YbHg3 (P63/mmc): theory against experiment

Lattice constant a
- calculated, r2SCAN meta-GGA: 6.602 Å
- lab: 6.596 Å (Ni3Sn type)

Lattice constant c
- calculated, r2SCAN meta-GGA: 5.015 Å
- lab: 5.021 Å (Ni3Sn type)